When the transition state for acid hydrolysis of the In-O bond of In(OH)2(H2O)-OIn(OH)2(H2O) (an In2O3 cluster model) by H3O⁺ in water (3 further explicit waters, etchant at 1 mol/L, hydrolysis; at this point: In-O breaks) is calculated with B3LYP-D4/C-PCM, the In-O bond distance (bond to the leaving group) is 2.954 Å and the magnitude of the imaginary frequency ν‡ is 79 cm-1. We ran RPBE on r2SCAN geometries on Bi on B's site in TiB2 (P6/mmm) (remark: not checked against measurements; may not be converged with the cell's size) and found that its Bi impurity formation energy, referenced to bulk Bi and bulk B is 11.98 eV. We ran PBEsol on HSE06 geometries on the model's 56 O atoms bonded to three Ga in the β-Ga2O3 in a stack of a-SiO2/β-Ga2O3(001) (remark: atoms' shifts narrowly missed their lab check; one small model of the interface) and found that its mean initial-state O 1s binding-energy shift (relative to the mean line inside the β-Ga2O3) is -0.16 eV, its lowest initial-state O 1s binding-energy shift (relative to the mean line inside the β-Ga2O3) is -0.97 eV and its highest initial-state O 1s binding-energy shift (relative to the mean line inside the β-Ga2O3) is 0.37 eV. We ran HSE06-D3(BJ)//r2SCAN+rVV10 on the reaction Hf* + 4 F* + Hhfac(g) → Hf vacancy + HfF3(hfac)(g) + HF(g) at a top Hf atom (originally bonded to 6 F; already out on the surface, 6.3 Å from its lattice site) on fluorinated monoclinic HfO2(-111), with 18.3 F per nm² (in a rebuilt form of the surface, 1.31 nm² cell) (remark: r2SCAN+rVV10 missed its lab check on which materials etch; the surface has many rebuilt forms, and lower ones may exist; the surface is metastable, as it has a lower form) and found that its overall ΔE per removed atom is 2.35 eV. When In/Ta(110), single adatom at a close-packed step is calculated with transition-state theory on r2SCAN+rVV10 with PBEsol's prefactor (remark: this method missed its lab check on barriers; the program warned about an electronic state; the slab's magnetism may be an artefact; only a scale, as the barrier is under 3 kT), the adatom jump rate per path on the terrace at 250 °C is 7.5e+10 s⁻¹ and the adatom jump rate per path on the terrace at 400 °C is 1.4e+11 s⁻¹. When a-Ru45Al30N25 (quenched from the melt, no thermal motion) is calculated with PBEsol + Kubo-Greenwood (remark: the same calculation in r2SCAN missed its lab check on glasses; its elements have begun to separate, so it may depend on the cell's size; not fully relaxed; a learned potential made the glass), the resistivity at 0 K is 244 μΩ·cm. We ran HSE06 on the (Zr_Y + Hf_Y) complex in C-type yttrium(III) oxide (charge +1, spin 1/2, on the Y site with 6 O at a mean 2.28 Å and the Y site with 6 O at a mean 2.28 Å, about C1 symmetry, nucleus: O with 1 Hf at 2.09 Å, 1 Zr at 2.21 Å and 2 Y at 2.37 to 2.44 Å, 2.21 Å from the atom with the most spin) and found that its ¹⁷O A-tensor eigenvalue of smallest magnitude is -9.01 MHz, its intermediate-magnitude principal value of the ¹⁷O hyperfine tensor is -9.16 MHz, its ¹⁷O HFC principal value Aii (greatest in magnitude) is -21.3 MHz and its core-polarisation term of the isotropic ¹⁷O HFCC is 2.24 MHz. We ran a collision-limit estimate on CCSD(T)//PBE0-D3(BJ) on the gas-phase reaction NiCl2(C2H4) → NiCl2 + C2H4 (remark: not checked against measurements; the program warned about an electronic state) and found that its log₁₀ of the upper-bound high-pressure-limit rate coefficient in s⁻¹ at 200 °C is 9.7, its log₁₀ of the upper-bound high-pressure-limit rate coefficient in s⁻¹ at 300 °C is 10.8 and its log₁₀ of the upper-bound high-pressure-limit rate coefficient in s⁻¹ at 400 °C is 11.6.